- CaHfO₃ (perovskite), (111)-oriented film under -2% biaxial strain, space group P21/c, pseudocubic setting with a ≤ b ≤ c: PBEsol on r²SCAN+rVV10 geometries (remark: not checked against measurements) mean Z*aa(O) -2.64 e, mean Born charge of oxygen in the b direction -2.69 e, avg. O Born effective charge (BEC, cc component) -2.69 e
- SrTiO₃ (perovskite), (111) film clamped to the lattice of CaRuO3, space group P-1, pseudocubic axes a ≤ b ≤ c: PBEsol on r²SCAN+rVV10 geometries (remark: not checked against measurements) mean Z*aa(O) -3.26 e, mean Born charge of oxygen in the b direction -3.27 e, avg. O Born effective charge (BEC, cc component) -3.27 e
- RP-type layered perovskite Sr₃Ti₂O₇, (001) epilayer, biaxial strain -1%, SG I4/mmm, ideal R-P axes, a ≤ b: PBEsol on r²SCAN+rVV10 geometries (remark: not checked against measurements) mean Z*aa(O) -3.10 e, mean Born charge of oxygen in the b direction -3.10 e, avg. O Born effective charge (BEC, cc component) -2.78 e
- YAlO₃ (perovskite), orthorhombic Pnma, fully relaxed, pseudocubic setting with a ≤ b ≤ c: PBEsol on r²SCAN+rVV10 geometries (remark: not checked against measurements) mean Z*aa(O) -2.23 e, mean Born charge of oxygen in the b direction -2.30 e, avg. O Born effective charge (BEC, cc component) -2.30 e
- a (110) superlattice of rock-salt MgO and BeO, 2 and 1 cation planes in turn, stress-free, space group P21/m, pseudocubic axes a ≤ b: PBEsol on r²SCAN+rVV10 geometries (remark: not checked against measurements) mean Z*aa(O) -1.93 e, mean Born charge of oxygen in the b direction -1.93 e, avg. O Born effective charge (BEC, cc component) -1.90 e
- RP-type layered perovskite Ba₂TiO₄, stress-free, space group Cmcm, the ideal Ruddlesden-Popper cell's axes a ≤ b: PBEsol on r²SCAN+rVV10 geometries (remark: not checked against measurements; functionals give different space groups) mean Z*aa(O) -2.96 e, mean Born charge of oxygen in the b direction -2.96 e, avg. O Born effective charge (BEC, cc component) -2.67 e
- perovskite-phase SrTiO₃ with La occupying 4 of the Sr sites and Ga occupying 4 of the Ti sites in 8 formula units, SG P1, 1 SQS cell, unstressed, pc axes a ≤ b ≤ c: PBEsol on r²SCAN+rVV10 geometries (remark: not checked against measurements) mean Z*aa(O) -2.77 e, mean Born charge of oxygen in the b direction -2.77 e, avg. O Born effective charge (BEC, cc component) -2.83 e
- rutile (110) TiO₂/ZrO₂ SL, 1 and 1 cation planes in turn, stress-free, space group Pc, the ideal rutile cell's axes a ≤ b: PBEsol on r²SCAN+rVV10 geometries (remark: not checked against measurements) mean Z*aa(O) -2.77 e, mean Born charge of oxygen in the b direction -2.77 e, avg. O Born effective charge (BEC, cc component) -3.23 e